Relaxed structures from a DFT study of the gas-phase abstraction Rh(EtCp)(cod) + CH3 → Rh(cyclo[CH2CH2CHCHCH2CHCHCH])(EtCp) + CH4; cod: 1,5-cyclooctadiene

They can include metastable forms and fragments. Learned potentials proposed many of the starting structures.

The reactants' complex (16 C, 24 H and 1 Rh atoms, doublet), relaxed in ωB97X-D3(BJ):
41
pbc="F F F"
Rh 0.343 0.358 0.291
C -1.386 -2.225 2.581
H -2.204 -2.479 3.273
H -1.825 -1.859 1.639
H -0.841 -3.155 2.357
C -0.462 -1.17 3.187
H -0.02 -1.557 4.123
H -1.047 -0.282 3.478
C 0.648 -0.731 2.271
C 1.27 -1.481 1.247
H 1.017 -2.498 0.948
C 2.273 -0.652 0.627
H 2.918 -0.956 -0.197
C 2.336 0.588 1.33
H 3.024 1.41 1.138
C 1.286 0.565 2.292
H 1.033 1.368 2.985
C 0.416 0.811 -1.763
H 1.458 0.745 -2.093
C -0.262 -0.419 -1.555
H 0.312 -1.332 -1.757
C -1.768 -0.601 -1.623
H -1.993 -1.6 -1.217
H -2.118 -0.609 -2.674
C -2.515 0.454 -0.794
H -3.462 0.032 -0.423
H -2.801 1.316 -1.417
C -1.676 0.932 0.389
H -2.07 0.666 1.377
C -0.843 2.082 0.334
H -0.681 2.613 1.28
C -0.639 2.943 -0.9
H 0.204 3.62 -0.689
H -1.519 3.592 -1.077
C -0.306 2.103 -2.14
H -1.217 1.863 -2.711
H 0.328 2.687 -2.826
C 3.196 -1.783 -2.819
H 3.094 -2.788 -2.403
H 4.167 -1.283 -2.805
H 2.332 -1.286 -3.264
